First-principles data

At the r2SCAN meta-GGA level, Sn2Pb3Si3 (space group Cm) shows a ΔH<sub>f</sub> of 0.32 eV per atom.
According to r2SCAN meta-GGA, anatase-type ZrO<sub>2</sub> (remark: doubtful: it includes the strain energy of another functional's geometry) has a ΔH<sub>f</sub> of -3.75 eV per atom. Experimentally, ZrO2 (phase not stated) has a formation enthalpy of -1080 kJ/mol (298 K).
At the DFT (PBEsol) level, an isolated sheet of Bi<sub>2</sub>S<sub>3</sub> shows a ΔH<sub>f</sub> of -0.37 eV per atom.
According to DFT (PBE), InAlP<sub>2</sub> (space group P3m1, trigonal) has a ΔH<sub>f</sub> of -0.40 eV per atom.